Gd$_{2}$Ni$_{2}$O$_{5}$ (#15); r2SCANh; band gap by r2SCANh 2.86 eV; excess of the least direct gap over the band gap by r2SCANh 0.00 eV
SrNi4O8 (R-3m); r2SCANh; band gap by r2SCANh 1.20 eV; excess of the least direct gap over the band gap by r2SCANh 0.01 eV
ilmenite-type MnGeO3 (R-3); r2SCANh; band gap by r2SCANh 3.12 eV